DFT results

* RbNa₂NpBr₆ [R3, #146]: r2SCAN+rVV10 density of states effective mass for electrons 22 m_0, effective density of states for electrons at room temperature 2.5e+21 per cm³, separation between the lowest conduction band and the next one of the same spin 0.10 eV, E_CBM(opposite spin) − E_CBM 0.79 eV, hole DOS mass mdh 14 m_0, effective density of states in the valence band at room temperature 1.3e+21 per cm³
* Ba₂Pd₄Ge₃As [P4̄m2, #115]: r2SCAN shear modulus G 28.1 GPa, E-modulus 75.3 GPa, ν 0.34, D_calc 7.78 g/cc, B 78.4 GPa, universal anisotropic index 0.78
* Ni₁₄AlP [P4/mmm, #123]: r2SCAN mean atomic volume 10.6 A^3/atom
* Mg₂ZrS₄ [P4₁22, #91]: r2SCAN energy offset between the first and second valence bands 0.00 eV
* LaIr2SnSb [P4/nmm]: r2SCAN EFG tensor eigenvalue Vzz for Sb -12.1 ×10²¹ V/m², EFG asymmetry parameter η at the Sb site 0.00, Sb quadrupolar coupling constant CQ (absolute value) 159 MHz, highest pure quadrupole resonance frequency of antimony 47.6 MHz
* CsKCa₂As₂ [P4mm, #99]: r2SCAN+rVV10 electron band mass 0.28 m_0
* K₈Sb₂Po [Immm, #71]: r2SCAN+rVV10 heat of formation -0.69 eV/atom
* WMo2Te2Se4 [P3m1]: r2SCAN+rVV10 minimum Mo–Se interatomic distance 2.54 Å, minimum W–Te interatomic distance 2.70 Å
* TlAgScCl6 [C2]: r2SCAN+rVV10 electron band mass 11.00 m_0
* CsRb₂AlBi₂ [Ibam, #72]: r2SCAN+rVV10 band center ε_6s − E_VBM of occupied Bi states -10.02 eV, number of 6p electrons per bismuth atom in filled states 4.2, band center ε_6p − E_VBM of occupied Bi states -1.27 eV
* RbLaMgBr₆ [P3̄1c, #163]: r2SCAN+rVV10 shifted to the HSE06 gap absorption threshold for vertical transitions at α = 1 μm⁻¹ 5.51 eV, theoretical excess of the optical onset over the energy gap 0.03 eV, absorption threshold for vertical transitions at α = 10 μm⁻¹ 5.63 eV, direct-transition absorption coefficient α(589 nm) 0.00 per μm, ideal PCE at 0.5 μm absorber thickness (direct transitions only) 0.0 %
* YNbO₄ [C2/m, #12]: r2SCAN shifted to the HSE06 gap n(589 nm) at 33° from the a axis 1.95, index of refraction at 589 nm for light polarized 49° from the c-axis 2.02, nb(589 nm) 2.04
* YAg₈ [I4/mmm, #139]: r2SCAN bare Drude plasma energy 5.13 eV, minimum unscreened plasma energy over polarizations 4.82 eV, lowest bulk plasmon energy 8.81 eV, Q_LSP (−ε′/ε″) at 633 nm 1.8, fraction of incident sunlight absorbed by an opaque specimen 24 %, luminous transmittance of a 10 nm thick film 45 %
* BaCa(SeO4)2 [R-3]: r2SCAN B0 48 GPa
* Ti8Ta [I4/mmm]: r2SCAN net spin moment 0.00 Bohr magnetons per atom
* BaLaNiSe₃ [Cmcm, #63]: r2SCAN+rVV10 theoretical minimum direct band gap 0.51 eV
* La₅Bi₂O₁₂ [C2/m, #12]: r2SCAN real dielectric function ε1(633 nm) 4.8, dielectric loss factor ε″ at 633 nm wavelength 0.06
* SiI₃ [R3̄, #148]: r2SCAN+rVV10 heat of formation -0.39 eV/atom
* WCr [Imma]: r2SCAN imaginary part of the interband dielectric function at 0.5 eV 38, imaginary part of the interband dielectric function at 0.75 eV 36, imaginary part of the interband dielectric function at 1 eV 61, imaginary part of the interband dielectric function at 1.25 eV 58, imaginary part of the interband dielectric function at 1.5 eV 39, imaginary part of the interband dielectric function at 2 eV 32
* Pd₂Bi [Cmcm, #63]: r2SCAN ρλ along the worst axis 18.5 ×10⁻¹⁶ Ω m²
* Sr₂CaPt₇B₂ [R3̄m, #166]: r2SCAN average net Bader charge per Sr atom 1.37 e, average net Bader charge per Ca atom 1.45 e, average net Bader charge per Pt atom -0.70 e, average net Bader charge per B atom 0.36 e
* MnPd₆Cu [Fm3̄m, #225]: r2SCAN Cu quadrupolar coupling constant CQ (absolute value) 0.639 MHz, highest pure quadrupole resonance frequency of copper 0.319 MHz
* C8H8BrClO [P21/c]: HSE06 theoretical Eg 4.40 eV
* Ra3Sc2S6 [I4/mmm]: r2SCAN + SOC hole-band spin splitting 0.00 meV, valence-band spin-splitting constant 0.00 eV Å, spin splitting of the conduction band 0.00 meV, spin-splitting coefficient α for conduction electrons 0.00 eV Å
* Er₄O₃Br₄ [Pmm2, #25]: r2SCAN+rVV10 shifted to the HSE06 gap (remark: 4f levels left out) theoretical excess of the optical onset over the energy gap 0.57 eV, absorption threshold for vertical transitions at α = 10 μm⁻¹ 2.42 eV, direct-transition absorption coefficient α(589 nm) 0.00 per μm, ideal PCE at 0.5 μm absorber thickness (direct transitions only) 12.9 %
* Zr₃O [R3̄c, #167]: r2SCAN shear modulus G 63.8 GPa, E-modulus 166 GPa, ν 0.30, D_calc 6.69 g/cc, B 140 GPa, universal anisotropic index 0.49
* SrAg₂BS₄ [I4̄2m, #121]: r2SCAN ρλ along the worst axis 35.9 ×10⁻¹⁶ Ω m²
* MgRh₄ [I4/m, #87]: r2SCAN ρλ along the worst axis 13.7 ×10⁻¹⁶ Ω m²
* LaGaBi₂ [P6/mmm, #191]: r2SCAN+rVV10 λ at the reflectance dip 490 nm, reflectance at the dip minimum 47 %
* Ba₃In₂Si₂ [Immm, #71]: r2SCAN real dielectric function ε1(633 nm) 8.4, dielectric loss factor ε″ at 633 nm wavelength 13
* Y₂PdSn [P2₁/m, #11]: r2SCAN number of 4d electrons per yttrium atom in filled states 1.9, centroid of the occupied Y 4d PDOS (EF = 0) -2.08 eV, number of 4d electrons per palladium atom in filled states 9.3, centroid of the occupied Pd 4d PDOS (EF = 0) -3.36 eV, number of 5s electrons per tin atom in filled states 1.4, centroid of the occupied Sn 5s PDOS (EF = 0) -7.61 eV
* Ta5Ru6In [P2/m]: r2SCAN heat of formation -0.37 eV/atom